Crystal; System; Theory; Remark; Result
NO adsorbed on Si-terminated tetragonal WSi2(112); -; rev-vdW-DF2; "this method missed its lab check; the surface itself rearranges"; "E_ads (negative if bound) -2.66 eV; ΔE_form with NH₃, H₂O and H₂ gases as the energy reference 1.55 eV"
CH₃CH₂CH₃ adsorbed on the Al/Ir termination of IrAl(110); -; optB88-vdW//rev-vdW-DF2; the same calculation in rev-vdW-DF2 missed its lab check; "E_ads (negative if bound) -0.41 eV; formation energy relative to CH₄(g) and H₂(g) 0.93 eV"
F atom adsorbed on Mo(110) at a Si precoverage of 14.3 nm⁻²; supercell area of 1.12 nm²; r2SCAN+rVV10//rev-vdW-DF2; the same calculation in rev-vdW-DF2 missed its lab check on clean surfaces; "E_ads (negative if bound) -5.13 eV; ΔE_ads relative to the clean surface (positive = weaker adsorption) 0.01 eV"
pyrrole adsorbed on α-cristobalite SiO2(101) with 4.9 single silanols per nm²; associative (non-dissociative) adsorption at 0.61 nm⁻²; HSE06-D3//r2SCAN+rVV10; the same calculation in r2SCAN+rVV10 missed its lab check; adsorption energy E_ads (negative = exothermic) -0.79 eV
Pt(111) with adsorbed HfCl₄ and no other surface species or termination layer; associative (non-dissociative) adsorption at 0.94 nm⁻²; RPA@PBEsol//r2SCAN+rVV10; not checked against measurements; adsorption energy E_ads (negative = exothermic) -1.71 eV
CO adsorbed on Si(111), with one Cl on each top Si atom; coverage 0.87 per nm², intact; HSE06-D3//r2SCAN+rVV10; not checked against measurements; adsorption energy E_ads (negative = exothermic) -0.10 eV
Ru(EtCp)2 adsorbed on hydroxylated monoclinic ZrO2(-111), with 4.5 bridging OH per nm²; associative (non-dissociative) adsorption at 0.75 nm⁻²; HSE06-D3//r2SCAN+rVV10; not checked against measurements; adsorption energy E_ads (negative = exothermic) -1.24 eV
Hf(NMe2)4 adsorbed on amorphous Si3N4 with 4.3 NH2 and 4.3 NH per nm²; coverage 0.86 per nm², intact; rev-vdW-DF2//r2SCAN+rVV10; "not checked against measurements; one small patch, and a learned potential made the glass; the surface is metastable, as it has a lower form; a bond of the surface opens"; adsorption energy E_ads (negative = exothermic) -1.43 eV
C₂H₄/hydroxylated m-HfO₂(1̄11), OH density 2.3 nm⁻² terminal and 2.3 nm⁻² bridging; associative (non-dissociative) adsorption at 0.76 nm⁻²; rev-vdW-DF2//r2SCAN+rVV10; not checked against measurements; adsorption energy E_ads (negative = exothermic) -0.44 eV
CH2F2 adsorbed on bare NiAl(110); coverage 1.08 per nm², intact; rev-vdW-DF2; the same calculation in r2SCAN+rVV10 missed its lab check; adsorption energy E_ads (negative = exothermic) -0.20 eV
AlMe3 adsorbed on bare rutile GeO2(110); associative (non-dissociative) adsorption at 0.93 nm⁻²; RPBE-D3//r2SCAN+rVV10; "not checked against measurements; the gap nearly closes, so it's sensitive to the cell and method; depends on the slab's thickness; counts from the monomer, though the vapour can be largely dimers; at best metastable, as a reacted form is lower in r2SCAN+rVV10"; adsorption energy E_ads (negative = exothermic) -1.01 eV
Co(iPr-amd)2 adsorbed on Co(0001); iPr-amd: N,N'-diisopropylacetamidinate; rev-vdW-DF2; this method missed its lab check; "E_ads (negative if bound) -3.02 eV; formation energy referenced to solid Co and gas-phase CH₄, NH₃ and H₂ 12.24 eV"